First-principles data

[RPBE at r2SCAN's lattice] HfO2 in Pca21, C on O's site next to interstitial H, charge -1, at a 4-fold site of O, C1 symmetry, local vibrational mode: the 3rd highest of 3 (remark: its lab check passed, but had no case like this; may lie within the host's longitudinal optical band): harmonic vibrational frequency = 800 cm-1
[RPBE ΔSCF on r2SCAN+rVV10 geometries] Mo(110) (clean surface), O atom (in C5H13O2Si; bonded to C and Si) of reacted Si(nPr)(OMe)3 (split into C5H13O2Si (on Mo) and CH3O (on Mo)), θ = 0.65 nm⁻² (remark: its lab check passed, but had no case like this; other products may be lower): O 1s binding energy (referenced to the Fermi level, calibrated to one measured line) = 532.26 eV
[r2SCAN ΔSCF on r2SCAN+rVV10 geometries] bare NiSi (010) substrate (Pnma axes, b < a, c), O atom (bonded to 2 Si of the surface) of reacted RuO4 (split into O3Ru (on Ni and Si) and O (on Si)), θ = 0.89 nm⁻² (remark: not checked against measurements; the thin slab distorts; the surface is metastable, as it has a lower form; other products may be lower): O 1s XPS chemical shift referenced to O bonded to Ru in the free RuO4 molecule after addition of the adsorbate-free surface's work function = -4.03 eV, initial-state component of the O 1s binding energy shift with respect to O bound to Ru in gaseous RuO4, vacuum-referenced by adding the adsorbate-free surface's work function = -2.09 eV, core-hole screening part of the O 1s CLS relative to O bonded to Ru in an isolated RuO4 molecule, with the pre-adsorption surface work function added to the binding energy = -1.94 eV
[LAK on r2SCAN geometries] amorphous ternary oxide containing indium and zinc in a mole ratio of 1 to 5, O atom (bonded to 1 In and 3 Zn; 2.81 Å from the defect) (the lower in coupling of 2 such) at an O vacancy holding one H (charge -1; as H on metal; the missing O was bonded to 1 In and 3 Zn; nearest metals Zn at 1.8 Å, Zn at 2.2 Å, In at 2.3 Å, Zn at 2.5 Å and Zn at 3.1 Å) (remark: such values missed their lab check; a learned potential made the glass; it may ionize in a larger cell; metals trap two of the electrons, and in HSE06 such forms are almost never as stable as charge +1; the sign means little, as η is near 1): ¹⁷O NMR quadrupolar coupling parameter C_Q = -3.05 MHz
[transition-state theory on RPBE-D3(0) on r2SCAN+rVV10 geometries] one H atom on free-standing pristine monolayer h-BN (remark: not checked against measurements; bonds of the sheet break open; the atom probably desorbs more easily than it passes; rough, by a factor of ten or more; no tunnelling): log10 of the rate constant in s⁻¹ for crossing the barrier through the sheet from the landing site at 25 °C = -39.4, log10 of the rate constant in s⁻¹ for crossing the barrier through the sheet from the landing site at 400 °C = -11.2
[LAK on r2SCAN geometries] amorphous ternary oxide containing indium and gallium in a mole ratio of 1 to 5, nearest metal to an H on metal at an O vacancy holding two H (charge 0) (remark: such values missed their lab check; a learned potential made the glass): gallium-71 quadrupolar coupling magnitude C_Q averaged across 4 sites where the atom is gallium = 25.9 MHz, lowest absolute value of e²qQ/h (C_Q) for ⁷¹Ga among 4 such sites occupied by gallium = 13.6 MHz, largest magnitude of the ⁷¹Ga quadrupole coupling constant C_Q over 4 sites where the metal is Ga = 34.3 MHz, 1σ dispersion of the absolute quadrupole coupling constant C_Q of gallium-71 over 4 sites occupied by gallium = 8.8 MHz
[r2SCAN+rVV10//rev-vdW-DF2] surface reaction RuO2_ads → RuO_ads + O_ads on single-crystal Ru(10-11) (remark: this method puts whole depositions too far uphill): reaction energy for separately adsorbed reactants and products = -0.12 eV
[hybrid DFT (HSE06)] zinc-blende GaP in F-43m, Si on Ga's site next to interstitial H, in its lowest form at each charge (remark: not checked against measurements): lowest eigenvalue of the elastic dipole tensor in charge state 0 (positive for lattice expansion) = -2.9 eV, intermediate principal elastic dipole component, charge 0 (sign convention: positive = expansive) = -0.5 eV, largest principal value of the elastic dipole tensor in charge state 0 (positive for lattice expansion) = -0.5 eV
[DFT-PBEsol] Ga,F-codoped polar orthorhombic ZrO2 (Pca2₁) with Ga on 3.12% of cation sites and F on 1.56% of anion sites, 0 GPa, Zr31GaO63F quasirandom supercell, single configuration: average clamped static dielectric constant = 26.4, long-axis (a) static dielectric constant, strain-clamped = 22.7, static dielectric constant along b at fixed strain = 28.5, clamped static relative permittivity along the polar axis c = 28.1
[scalar-relativistic LDA] single gas-phase pair of neutral Sc and Pb atoms, lowest-energy state found, with respect to the isolated atoms (remark: not checked against measurements): two-body interaction energy at 0.7 Å separation = 755.0 eV, two-body interaction energy at 0.8 Å separation = 456.1 eV, two-body interaction energy at 0.9 Å separation = 287.6 eV
[r2SCAN+rVV10 on rescaled r2SCAN geometries] RuSi in No. 221, interstitial Cl atom (Cl_i), most stable position, Cl coordination: 2 Si + 4 Ru, Cl source: Cl2(g) (remark: not checked against measurements; the small cell strains the interstitial, raising its energy): solution energy without ZPE correction = 8.80 eV, impurity solution energy after r2SCAN zero-point correction = 8.84 eV
[detailed balance with unit sticking on r2SCAN+rVV10//rev-vdW-DF2] Al(dmap)(CH3)2 adsorbed on Al/Ni-terminated NiAl(110), dmap: 1-dimethylamino-2-propoxide (remark: the same calculation in rev-vdW-DF2 missed its lab check on binding energies): log10(k_d/s⁻¹) for desorption at 200 °C = 2.7, log10(k_d/s⁻¹) for desorption at 300 °C = 5.4, log10(k_d/s⁻¹) for desorption at 400 °C = 7.3
[r2SCAN+rVV10] a 2-atom Cu cluster on bare TiN(111), ending in Ti, lowest form found, unreacted with the surface (remark: this method missed its lab check; the program warned about an electronic state; the slab's magnetism may be an artefact): −E_form per atom of the adsorbed cluster, relative to isolated adatoms (positive = stable) = 0.14 eV, reaction energy for cluster(N) → cluster(N−1) + isolated adatom, all adsorbed = 0.28 eV, per-atom energy with the bulk metal as zero = 0.18 eV, average binding energy per atom of the supported cluster, free-atom reference (positive = bound) = 3.96 eV
[r2SCAN+rVV10//rev-vdW-DF2] reaction Al(C2H5)* → Al* + C2H5* on Al-terminated Al3Ti(110) (remark: this method puts whole depositions too far uphill): reaction energy for separately adsorbed reactants and products = 0.59 eV
[r2SCAN+rVV10 on rescaled rev-vdW-DF2 geometries] Al/Sc-terminated Al3Sc(111) with S in a subsurface interstitial position, 1.1 S nm⁻², minimum-energy subsurface site no deeper than 2.15 Å (remark: the same calculation in rev-vdW-DF2 missed its lab check on pure metals; metastable, as a structure with a displaced host atom lies over 1 eV lower): S incorporation energy referenced to gaseous H2S minus H2 (negative means exothermic) = 0.58 eV, energy relative to the adsorbed state S* = 2.86 eV
[LAK on r2SCAN geometries] amorphous oxide with a metal composition of In:Ga:Zn = 10:1:1, O atom (bonded to 3 In and 1 Zn; 3.07 Å from the defect) at an O vacancy (charge +2; the missing O was bonded to 3 In and 1 Zn; nearest metals Zn at 2.3 Å, In at 2.3 Å, In at 2.4 Å, In at 2.7 Å and Zn at 3.1 Å) (remark: such values missed their lab check; a learned potential made the glass): ¹⁷O NMR quadrupolar coupling parameter C_Q = 1.34 MHz